Crystal, Symmetry, Functional, Result
V2Ga3, "P4/m, no. 83", r2SCAN, volume 14.0 Å3/atom
strontium metavanadate, "C2/m, no. 12", r2SCAN+rVV10, theoretical energy gap 3.12 eV
ordered Cs1.5K0.5O, "R-3m, no. 166", HSE06, E_form -0.92 eV/atom
Lu6Ir2Al, "Immm, no. 71", r2SCAN, magnetic moment per atom 0.00 μ_B/atom
SrPbLuTaO6, "R3, no. 146", r2SCAN, volume 14.0 Å3/atom
RbCu3O2, "C2/c, no. 15", r2SCAN, magnetic moment per atom 0.00 μ_B/atom
NaCaVF5, "C2/m, no. 12", r2SCAN+U, volume 14.1 Å3/atom
Hf2FePt, "Fm-3m, no. 225", r2SCAN, volume 17.2 Å3/atom
cesium manganese ferrocyanide, "Fm-3m, no. 225", r2SCAN+rVV10, theoretical E_g (direct) 3.69 eV
ScAgSi, P-62m, r2SCAN, E_form -0.56 eV/atom
LaNiP, "P63/mmc, no. 194", r2SCAN, elastic shear modulus 52 GPa; Young's modulus E 135 GPa
Tl2YCuTe3, "P63/mmc, no. 194", r2SCAN+rVV10, elastic shear modulus 20 GPa; Young's modulus E 52 GPa